Q: What does LDA+U give for LaNiO2 (P4/mmm, tetragonal) (+2.4% uniaxial strain along [001])?
A: The computed band gap is 0.0 eV.

Q: What does rVV10 give for C30H32N2O2 (P-1, triclinic) (at 3 GPa) (remark: doubtful: the cell isn't fully relaxed; without LO-TO splitting)?
A: The highest Γ-point phonon frequency is 3131 cm-1.

Q: What does PBE0-1/3 give for CrSi2 (Fddd, orthorhombic)?
A: The strong-absorption onset (α = 10 μm⁻¹) is 2.450 eV, the optical reflectivity at a wavelength of 589 nm is 44.66 %, the index of refraction at 589 nm is 5.029, the imaginary part of the refractive index at 589 nm is 0.011, the index of refraction at 193 nm is 4.481 and the imaginary part of the refractive index at 193 nm is 2.778.
Experiment gives CrSi2 (P6222) a refractive index of 1.214 (at 193.7 nm, polycrystalline film, synchrotron ellipsometry).

Task: estimate the r2SCAN result for Ba2HgAs2 (Cmc2_1, orthorhombic) (-0.8% biaxial strain in the (001) plane).
Answer: computed band gap 0.3 eV

Task: estimate the r²SCANh result for low-pressure Mg3BN3.
Answer: computed lowest direct band-gap energy E_dir 2.423 eV

Task: estimate the PBEsol+D3(BJ) result for wurtzite GaAs (+1.8% shear strain between [0001] and [1-100]).
Answer: hole effective mass (harmonic mean over directions) 0.103 m_e, energy relative to the unstrained structure 0.787 meV per atom and shearing stress (τ) 0.623 GPa
Experimentally, unstrained GaAs (F-43m) has a hole mass of 0.45 m_e (300 K).

Q: What does r²SCAN+D3(BJ) give for B2S2O9 (C2, monoclinic) (+1.5% biaxial strain in the (001) plane)?
A: The average electron effective mass is 0.64 m_e.

Q: What does rev-vdW-DF2 give for Bi4Sn3O12 (I4/mmm, tetragonal) (remark: doubtful: two programs disagree under rev-vdW-DF2)?
A: The average electron effective mass is 0.35 m_e.